Within PBEsol, Si: silicon with 1 B and 2 Zn added, and 1 Si removed, in charge state +1, structure 699dfa is found to have a ΔE vs. initial structure of -0.17 eV.

Within r²SCAN+rVV10, CaHf4C3Bi2 (P-3m1, no. 164) is found to have a ρ_calc of 11.34 g/cc, an atomisation energy per atom of 6.52 eV per atom and a DOS(EF) of 0.326 per eV per atom.

Within DFT-LDA, ZrTiGeSi3 (Pmma, no. 51) is found to have a volume per atom of 15.2 Å3/atom.

Within r²SCAN, Cs2MgH4 (I4/mmm, no. 139) is found to have a calculated energy band gap of 3.52 eV.

Within r²SCAN, BaCu5Se4 (I-4) is found to have a total magnetic moment per atom of 0.00 μ_B/atom.

Within r²SCAN-D4, CHA-framework SiO₂ (0 Ge, Ag sited at Ga) is found to have a CO binding strength of 104 kJ mol⁻¹, a CO2 binding strength of 41.2 kJ mol⁻¹, a mass density (ρ) of 1.82 g/cc and a maximum free sphere diameter Df of 3.0 angstrom.

KTeF5 (Pbcm, no. 57) was studied in DD-r²SCANH with spin-orbit coupling, where its calculated energy band gap equals 9.71 eV.

dilute Sb in Ag (370 °C, −0.5 GPa) was studied in PBEsol barriers and modes in the five-frequency model (remark: positive pressure is hydrostatic tension), where its log base 10 of the solute diffusivity in square centimeters per second equals -14.51.

Within r²SCAN, a crystal of GaAs with zinc doping of 10^18.2 per cm³, thermally annealed at 475 °C following 640 °C growth at anion share 0.4 under hydrogen at 10^−1 bar (remark: an upper limit) is found to have a log10 of the number of compensating elementary charges per cm³ of 12.

The (010) surface of AgCuZnCl4 (Pc) was studied in RPBE (remark: relaxed again to an a axis 7% longer than its try's), where its oxygen adsorption energy calculated with the RPBE functional equals 3.15 eV.

the NV⁻ defect in diamond strained by (−0.25, −0.25, 0)% was studied in ΔSCF r²SCAN with Berry-phase dipoles, where its z-axis Stark dipole moment equals 2.24 D.

Within r²SCAN+rVV10, KFe(CN)3 (Fm-3m) is found to have a formation energy from the elements of -0.17 eV per atom.